Computed values

When InCrTeO6 in P-31c, trigonal is calculated with r2SCAN+U, the shear elastic modulus is 88 GPa and the E-modulus is 225 GPa.

We ran DFT-r2SCAN on Sr2C3 in I-43d, cubic and found that its shear elastic modulus is 34 GPa and its E-modulus is 85 GPa.

When Ba5LaTh25P32 in P2/m is calculated with DFT-r2SCAN, the shear elastic modulus is 43 GPa and the E-modulus is 110 GPa.

When BeTe (beryllium telluride) in P63mc, hexagonal is calculated with DFT-r2SCAN, the shear elastic modulus is 43 GPa and the E-modulus is 103 GPa.

When Ta3Ru8Al5 in P4/mmm, tetragonal is calculated with DFT-r2SCAN, the shear elastic modulus is 130 GPa and the E-modulus is 332 GPa.

We ran r2SCAN+rVV10 on LiBiO2(OH)2 in P21/c, monoclinic and found that its shear elastic modulus is 56 GPa and its E-modulus is 138 GPa.

We ran DFT-r2SCAN on NbMo6S8 in P-1, triclinic and found that its shear elastic modulus is 39 GPa and its E-modulus is 99 GPa.

We ran r2SCAN+rVV10 on K2Pt2In in C2/c, monoclinic and found that its shear elastic modulus is 17 GPa and its E-modulus is 46 GPa.